Calculated properties

## cubic PdSe2, under biaxial strain of -1.5% in the (010) plane
r²SCAN+rVV10 results
average DOS within approximately ±0.4 eV of the Fermi level: 0.537 states/eV per atom
E_strained − E_unstrained: -0.290 meV per atom
mean in-plane stress (negative in compression): 0.814 GPa

## ordered TiS0.25Se1.75 (P3m1, no. 156)
rev-vdW-DF2 results
average DOS within approximately ±0.4 eV of the Fermi level: 0.527 states/eV per atom

## MnCoNi2 (Pmmm), -3.6% uniaxial strain along [100]
PBEsol results
average DOS within approximately ±0.4 eV of the Fermi level: 1.303 states/eV per atom
maximum local spin moment: 2.706 μ_B
uniaxial stress (tension positive): -12.25 GPa

## SrNbO3 (Pnma)
BLYP results
average DOS within approximately ±0.4 eV of the Fermi level: 0.262 states/eV per atom

## Si7Ge3Sn4 (Imm2), +1% uniaxial strain along [010]
PBEsol results
average DOS within approximately ±0.4 eV of the Fermi level: 0.108 states/eV per atom
E_strained − E_unstrained: 0.721 meV per atom
uniaxial stress (tension positive): 0.909 GPa

## TaNb3S8 (R3m)
LDA results
remark: doubtful
average DOS within approximately ±0.4 eV of the Fermi level: 0.653 states/eV per atom

## TaRu2IrO8 (Imm2), at 10 GPa
LDA results
average DOS within approximately ±0.4 eV of the Fermi level: 0.472 states/eV per atom

## Mn5C2 (C2/c, no. 15), under biaxial strain of +3% in the (001) plane, other dimensions fixed
PBEsol results
average DOS within approximately ±0.4 eV of the Fermi level: 1.165 states/eV per atom
E_strained − E_unstrained: 34.32 meV per atom
mean in-plane stress (negative in compression): 20.04 GPa

## PdSe (P42/m, no. 84)
RPBE results
average DOS within approximately ±0.4 eV of the Fermi level: 0.242 states/eV per atom

## TiNbCuRuAl4 (P-4m2, no. 115), ε = +3% along [100], all other strain components zero
PBE results
average DOS within approximately ±0.4 eV of the Fermi level: 0.659 states/eV per atom
E_strained − E_unstrained: 7.488 meV per atom
uniaxial stress (tension positive): 5.290 GPa

## Pb3CdSn2Te6 (Cmmm, no. 65)
MS2 results
remark: doubtful
average DOS within approximately ±0.4 eV of the Fermi level: 0.097 states/eV per atom

## ordered Hf0.25Ti0.75Si (P21/m, no. 11)
PBE results
average DOS within approximately ±0.4 eV of the Fermi level: 0.400 states/eV per atom

## Co9Pt2Pd (P4/mmm)
revTPSS results
average DOS within approximately ±0.4 eV of the Fermi level: 1.058 states/eV per atom
spin polarisation near the Fermi level: -69.23 %
maximum local spin moment: 1.872 μ_B

## MnPtSb (P4/nmm, no. 129)
LDA results
remark: doubtful
average DOS within approximately ±0.4 eV of the Fermi level: 0.502 states/eV per atom

## HfMn2 (P63/mmc, no. 194), under biaxial strain of +2% in the (11-20) plane
LAK results
average DOS within approximately ±0.4 eV of the Fermi level: 1.066 states/eV per atom

## W2Hf2S5Se3 (P3m1, no. 156)
PW91 results
average DOS within approximately ±0.4 eV of the Fermi level: 0.218 states/eV per atom

## TiNb5W2C4 (Pm, no. 6), ε = +1.6% along [001], all other strain components zero
PBEsol results
average DOS within approximately ±0.4 eV of the Fermi level: 0.436 states/eV per atom
E_strained − E_unstrained: 4.260 meV per atom
uniaxial stress (tension positive): 6.989 GPa

## Fe (Fm-3m, no. 225), magnetic ordering: ferromagnetic
PBE results
average DOS within approximately ±0.4 eV of the Fermi level: 1.660 states/eV per atom
spin polarisation near the Fermi level: 15.93 %

## Ge4Si5C3 (P3m1, no. 156)
PBE+D3(BJ) results
remark: doubtful
average DOS within approximately ±0.4 eV of the Fermi level: 0.152 states/eV per atom

## Li13Ge5 (P-3m1)
r2SCAN results
average DOS within approximately ±0.4 eV of the Fermi level: 0.161 states/eV per atom

## MgCuO2 (P4mm, no. 99), at 8 gigapascals
LDA results
remark: doubtful
average DOS within approximately ±0.4 eV of the Fermi level: 0.241 states/eV per atom

## TiCrO4 (Pmn21), +2.25% shear strain between [010] and [001]
r2SCAN results
average DOS within approximately ±0.4 eV of the Fermi level: 0.158 states/eV per atom
spin polarisation near the Fermi level: 100 %
maximum local spin moment: 1.758 μ_B

## HfZrN2 (C2/m)
LDA results
average DOS within approximately ±0.4 eV of the Fermi level: 0.313 states/eV per atom

## MoAl5 (P6322, no. 182)
r2SCAN results
average DOS within approximately ±0.4 eV of the Fermi level: 0.183 states/eV per atom

## ordered Si3.5Ge1.5C2 (R3m, no. 160), at 1.5 gigapascals
rev-vdW-DF2 results
average DOS within approximately ±0.4 eV of the Fermi level: 0.238 states/eV per atom

## Ti3ZrNb2N6 (P3m1), at 12 GPa
r2SCAN results
average DOS within approximately ±0.4 eV of the Fermi level: 0.401 states/eV per atom

## Nb5N6 (P63/mcm)
PBEsol results
average DOS within approximately ±0.4 eV of the Fermi level: 0.314 states/eV per atom

## ordered Ge0.75Si1.25C (Pm, no. 6), under biaxial strain of +2.4% in the (100) plane
LDA results
average DOS within approximately ±0.4 eV of the Fermi level: 0.163 states/eV per atom

## Ba3Mo2O7 (I4/mmm, no. 139)
PBEsol results
average DOS within approximately ±0.4 eV of the Fermi level: 0.370 states/eV per atom

## Sn8C7Ge (P3m1, no. 156), under biaxial strain of +1.6% in the (0001) plane
LDA results
average DOS within approximately ±0.4 eV of the Fermi level: 0.118 states/eV per atom

## CuCr2S4 (Fd-3m), started as I41/amd
PBE results
average DOS within approximately ±0.4 eV of the Fermi level: 0.409 states/eV per atom
spin polarisation near the Fermi level: 81.55 %
maximum local spin moment: 2.557 μ_B

## HfZr2NbS8 (Pmm2, no. 25)
AM05 results
remark: doubtful
average DOS within approximately ±0.4 eV of the Fermi level: 0.328 states/eV per atom